First-principles data

When As1 Ga1 O6 Sn1 [P$\bar{3}$1c] (at 600 K) is calculated with DFT (r2SCAN), the phonon thermal conductivity along the a axis is 9.9 W m-1 K-1, the b-axis lattice thermal conductivity is 9.9 W m-1 K-1 and the c-axis phonon thermal conductivity k$_{ph}$ is 10 W m-1 K-1.
We ran DFT (r2SCAN) on O6 Pt1 Sr3 [R$\bar{3}$] (at 300 K) and found that its phonon thermal conductivity along the a axis is 5.6 W m-1 K-1, its b-axis lattice thermal conductivity is 5.6 W m-1 K-1 and its c-axis phonon thermal conductivity k$_{ph}$ is 4.0 W m-1 K-1.